Simulation summary

Within Boltzmann equation in r²SCAN+rVV10, orthorhombic Ca2BiO6As (space group Cmc2_1, orthorhombic) is found to have a ratio of the best direction's lattice thermal conductivity to the worst's at 300 K by the Boltzmann equation in r2SCAN of 2.19, a lattice thermal conductivity in its worst direction at 300 K by the Boltzmann equation in r2SCAN of 1.31 W/(m K), a mean width of the phonons, as a share of their frequency, in r2SCAN with dispersion forces at 300 K of 2.9 % and a mean lattice thermal conductivity at 300 K by the Boltzmann equation in r2SCAN of 2.07 W/(m K).
Within r²SCAN, for the best-conducting or the mean polarisation, Sr3Nb4O12 (space group Im-3m) is found to have an energy of the lowest plasmon for the best-conducting or the mean polarisation of 1.82 eV.
rhombohedral platinum(IV) sulfide (PtS2) (space group R-3m, rhombohedral) was studied in r²SCAN+D4, where its density equals 7.18 g/cm³ and its energy above competing phases equals 7 meV/atom. Experiment gives PtS2 (hexagonal, P-3m1) a density of 7.66 g/cm³ (powder).
Within r2SCAN meta-GGA, orthorhombic TlDy2 (space group Pmmn, orthorhombic) (remark: 4f levels left out) is found to have a theoretical band gap of 0.00 eV.
Within harmonic phonons in HSE06 (as a correction to r²SCAN's), X2-scandium monosilicate (space group C2/c, monoclinic) is found to have a root-mean-square displacement of O along one axis at 298 K by HSE06 of 0.082 Å and a mean frequency of O's phonons by HSE06 of 481 cm⁻¹.
Cu2MgSiSe3S (space group Pmn21) (no spin) was studied in r²SCAN+rVV10, where its volume equals 20.8 Å³/atom.
tetragonal ZnBa3ON2 (space group P4/mmm, tetragonal) (start: r²SCAN) was studied in G₀W₀@r²SCAN, where its least direct gap by G0W0 from r2SCAN equals 1.55 eV and its excess of the least direct gap over the band gap by G0W0 from r2SCAN equals 0.06 eV.
Within DFT (PBEsol), orthorhombic Ga2Pd2Ca3 (space group Pbcm, orthorhombic) is found to have an energy of formation of -0.71 eV/atom.